* clean RuAl(110), surface Ru atom (bonded to 6 Al and 4 Ru, and to N of the adsorbate; level with the adsorbate-free surface's top heavy atom; one of 2 alike) beside reacted NF3 (split into N (on Al and Ru) and 3 × F (on Al and Ru)), 1.00 nm⁻² coverage: r2SCAN on r2SCAN+rVV10 geometries (remark: other products may be lower) net Bader charge of the ruthenium atom in the ground state -1.07 e, final-state Bader charge of Ru, including the core-hole charge -1.07 e
* gas-phase dissociative ionization e⁻ + MoCp(CO)2 → MoCp(CO)⁺ + CO + 2 e⁻: B2GP-PLYP-D3(BJ)//ωB97X-D3(BJ) (remark: not checked against measurements) thermodynamic threshold energy at 0 K 8.69 eV
* a-InGaZnO4 (cooling rate 3 K/ps), In atom (with a share of the trapped electrons; neighbours O at 2.09, 2.31, 2.35 and 2.45 Å; nearest metal Ga at 2.82 Å; 1.87 Å from the defect) at an O vacancy (charge 0; the missing O was bonded to 1 In and 2 Ga; nearest metals Ga at 1.7 Å, In at 1.9 Å, Ga at 2.4 Å, In at 3.3 Å and Ga at 3.4 Å): HSE06 ΔSCF on r2SCAN geometries (remark: not checked against measurements; a learned potential made the glass) In 3d core-level shift (CLS) from the mean In binding energy in the pristine film -0.02 eV
* ordinary oxygen site in the vicinity of the interface of amorphous Al2O3 on amorphous InGaZn4O7, 3.0 Å into the amorphous Al2O3 from interface 2, total charge +1, reaction: O-H → H on another O, sought towards the channel's middle: HISS + transition-state theory with a kT/h prefactor (remark: one path at one site in one model; not checked against measurements) log10 k_r (s⁻¹, ZPE-corrected, T = 125 °C) 1.1, log10 k_r (s⁻¹, ZPE-corrected, T = 400 °C) 6.1
* amorphous 4:2:3 indium-gallium-zinc oxide, H atom (neighbours In at 1.77 Å (which has 5 O), In at 2.18 Å (4 O); nearest O at 2.38 and 2.45 Å) at interstitial H (charge -1; as H on metal; nearest metals In at 1.8 Å, In at 2.2 Å, Zn at 2.4 Å, In at 2.5 Å and In at 3.1 Å): r²SCAN (remark: such values missed their lab check, which had only other elements; a learned potential made the glass; usually not the lowest form at this charge) ²H QCC (C_Q) 0.046 MHz, quadrupole asymmetry parameter η 0.39
* anion dissociation (SnF2Br2⁻ → SnF2Br⁻ + Br, gas phase): ωB97M-V//ωB97X-D3(BJ) (remark: not checked against measurements) dissociation energy D_0 1.50 eV
* amorphous WO3 with 4.1 OH per nm² (a model of tungsten's native oxide) versus methylated amorphous SiO2 (a model of SiOCH), with 2.8 Si-CH3 and 1.4 OH per nm², initial uptake of bis(ethylcyclopentadienyl)ruthenium after the inhibitor (dimethylamino)trimethylsilane (100 Pa; a layer with a one-molecule gap in each cell wherever it stays, which leaves SiOCH with none), precursor supplied at 10 Pa: transition-state theory on r2SCAN+rVV10 (no better than guessing on published processes) (remark: this method missed its lab check on sticking probabilities; first steps on ideal surfaces, not a film's selectivity; one patch of a glass that a learned potential made; the limits are for a further step that takes 1 s or no time; the slab may have a lower form; this approach missed its lab check on selectivity; uptake on SiOCH may be too high; uptake on oxidised W may be too low) lower-bound estimate of the decadic logarithm of the uptake-rate ratio of oxidised W to SiOCH at 150 °C -9.3, upper limit of log10 of the uptake rate on oxidized W over that on SiOCH at 150 °C -5.4
* the reaction RhCl(PF3)2* → Rh(PF3)2* + Cl* on Rh(111) precovered with 5.7 NH per nm², 1.57 nm² cell: harmonic transition-state theory on optB88-vdW//rev-vdW-DF2 (remark: the same calculation in rev-vdW-DF2 missed its lab check on clean surfaces' barriers; may be too fast, as any rise to the separated fragments isn't counted) log10 of the forward rate constant in s⁻¹ at 200 °C 8.5, log10 of the forward rate constant in s⁻¹ at 300 °C 9.2, log10 of the forward rate constant in s⁻¹ at 400 °C 9.8, log₁₀ of the reaction probability per gas-surface collision at 300 °C, without blocking by the layer 0.0
* gas-phase reaction [Ag(NMe2)]2 → 2 Ag(NMe2): a collision-limit estimate on ωB97M(2)//PBE0-D3(BJ) (remark: not checked against measurements) log10 k_∞ (s⁻¹), upper bound, 200 °C -3.6, log10 k_∞ (s⁻¹), upper bound, 300 °C 0.4, log10 k_∞ (s⁻¹), upper bound, 400 °C 3.2
* reaction NiCp2* → Ni(cyclo[CCHCHCHCH])(Cp)* + H* on Ni-terminated δ-Ni2Si(100) (axes b < a < c): optB88-vdW//rev-vdW-DF2 (remark: the same calculation in rev-vdW-DF2 missed its lab check) reaction barrier measured from the adsorbed reactant 1.02 eV, E_a,app (from the gas-phase reactant) -0.66 eV
* tetragonal BaNi2P2 (I4/mmm), r2SCAN-optimized geometry: r2SCAN+SOC (ρ₀λ)_a, constant mean free path 8.18 ×10⁻¹⁶ Ω m², ρλ along the c axis at constant λ 25.9 ×10⁻¹⁶ Ω m², ρ·λ (constant-MFP model, with ρ taken as 3/Tr σ) 10.6 ×10⁻¹⁶ Ω m²
* the gas-phase reaction BHBr2 → BHBr + Br: a collision-limit estimate on CCSD(T)//PBE0-D3(BJ) with Lindemann falloff (remark: not checked against measurements) upper-limit log10 k (k in s⁻¹) at 300 °C with 100 Pa of N2 as bath gas -26.2